Calculated properties

Task: estimate the r2SCAN+rVV10 result for a shorted metal-ferroelectric-metal structure of Pca2_1 HfO2(001) with Cu(111) as top and bottom electrodes (8-cation-layer monodomain film, abrupt interfaces, face-centered cubic copper strained to match, cubic fluorite as the polarization reference) (remark: not checked against measurements; the electrode is strained by up to 5.3%).
Answer: polarisation along the film normal at mid-thickness as a proportion of its bulk value 108 %

Task: estimate the r2SCAN meta-GGA result for an O atom (bonded to 2 In and 1 Ga; 3.57 Å from the defect) at interstitial H (charge -1; as a hydroxyl; nearest metals Ga at 2.5 Å, In at 2.6 Å, Ga at 2.8 Å, In at 3.2 Å and In at 3.3 Å) in amorphous In-Ga mixed oxide with a molar In-to-Ga ratio of 1:1 (remark: not checked against measurements; a learned potential made the glass; metals trap two of the electrons, and in HSE06 such forms are almost never as stable as charge +1; without the cell's charged background, about 0.2 eV higher per unit of positive charge; with the core hole its sign may differ).
Answer: O 1s binding energy shift in the initial-state approximation, relative to the O mean in the pristine film -0.44 eV and change in the atom's initial-state O 1s binding energy on introducing the defect 0.01 eV

Q: What does r2SCAN meta-GGA give for the (H_i–H_i) defect complex in zinc-blende gallium monoarsenide [F-43m, no. 216] (charge 0, Cs but nearly D2d symmetry, local vibrational mode: the highest of 4, mainly a stretch of H-H)?
A: The change in harmonic vibrational wavenumber upon substituting deuterium for both hydrogen atoms in the defect is -1207.6 cm^-1 and the H/D wavenumber ratio in the harmonic approximation on deuteration of both of the defect's hydrogen atoms is 1.414.

Task: estimate the binary-encounter-Bethe (BEB) theory on Hartree-Fock orbitals with an ωB97M-V threshold result for gaseous SnH (name: tin monohydride).
Answer: maximum total electron-impact ionization cross section 5.91 Å²

Q: What does ωB97M-V//ωB97X-D3(BJ) give for the SiFClBr + I⁻ channel of DEA to gaseous SiFClBrI (remark: not checked against measurements)?
A: The thermodynamic threshold energy at 0 K is 0.21 eV.

Task: estimate the PBEsol + Boltzmann transport with a constant mean free path result for theta-CuGa2 (structure optimized with r2SCAN) (remark: not checked against measurements).
Answer: relative resistivity change in a transverse magnetic field (orbital effect, averaged over three axes, B times mean free path of 100 T nm) 0.90 %, relative resistivity change in a transverse magnetic field (orbital effect, averaged over three axes, B times mean free path of 1000 T nm) 32 %, longitudinal orbital MR (three-axis average, field × mean free path = 100 T nm) 0.32 % and longitudinal orbital MR (three-axis average, field × mean free path = 1000 T nm) 11 %

Q: What does LAK on r2SCAN geometries give for an O atom (bonded to 1 In, 1 Ga and 2 Zn; 2.90 Å from the defect) at an O vacancy holding two H (charge 0; as two H on metals; the missing O was bonded to 4 In; nearest metals In at 2.1 Å, In at 2.2 Å, In at 2.6 Å, In at 2.6 Å and In at 3.3 Å) in amorphous indium gallium zinc oxide with an atomic ratio of In:Ga:Zn = 4:2:3 (remark: such values missed their lab check; a learned potential made the glass)?
A: The ¹⁷O quadrupole coupling constant (C_Q) is -1.91 MHz.

Q: What does HSE06 hybrid DFT give for substitutional F at the O site in amorphous InGaZnO4 (oxygen position formerly bound to gallium (1.86 Å), zinc (1.97 Å) and indium (2.21 Å)) (remark: a learned potential made the glass; not checked against measurements; one site in one model; includes a lasting rearrangement of the glass)?
A: The (+/-) thermodynamic transition level below the conduction band edge is -0.81 eV.

Q: What does HSE06 on r2SCAN geometries give for an O atom (bonded to 3 Ga; 3.24 Å from the defect) at interstitial H (charge -1; as H on metal; nearest metals Ga at 1.6 Å, Ga at 2.3 Å, Ga at 2.6 Å, Ga at 2.7 Å and Ga at 3.1 Å) in Ga2O3 (amorphous) (remark: such values missed their lab check; a learned potential made the glass; usually not the lowest form at this charge; includes a lasting rearrangement of the glass)?
A: The ¹⁷O quadrupole coupling constant (C_Q) is 6.73 MHz.

Task: estimate the r2SCAN-D4//ωB97X-D3(BJ) result for the gas-phase electron-impact dissociative ionization e + MoBr2(CO)4 → MoBr(CO)4⁺ + Br + 2e (remark: not checked against measurements; a ground state's spin is unsure).
Answer: thermodynamic threshold energy at 0 K 10.52 eV

Q: What does ωB97M-V/SMD//B3LYP-D4 give for the Si–N bond-breaking reaction between H3PO4 and Si(NH2)2F-NHSiH3 (silicon nitride in the cluster approximation) under aqueous conditions (3 additional explicit water molecules, 1 M etchant, associative mechanism) (remark: this method missed its lab check)?
A: The ΔE_el(separated reactants → reactant complex) is -61.1 kJ mol⁻¹, the ΔE_elec of TS1 (Si-O formation) vs. separated reactants is -53.8 kJ mol⁻¹, the electronic energy ΔE of the first intermediate (an adduct) with the separated reactants as zero is -110.5 kJ mol⁻¹, the ΔE(TS2, 2 H transfers) relative to separated reactants is -79.5 kJ mol⁻¹, the relative electronic energy of the second intermediate (adduct, separated reactants set to zero) is -144.3 kJ mol⁻¹ and the electronic energy at the third saddle point (forming Si···O bond) with the separated reactants taken as zero is -125.7 kJ mol⁻¹.

Q: What does r2SCAN+rVV10 give for a surface N atom (bonded to 2 Si, and to Al of the adsorbate; 1.5 Å below the adsorbate-free surface's top heavy atom) beside the adsorbed product of the step N-H* + AlCl3 → N-AlCl2* + HCl on β-Si3N4(0001) (6.0 NH2/nm², 6.0 NH/nm²) (coverage 0.67 × 10¹⁴ cm⁻²) (remark: the product may have lower forms)?
A: The smallest bonded N–Si distance is 1.70 Å, the largest bonded N–Si distance is 1.71 Å and the r(N_surf–Al_ads) is 1.85 Å.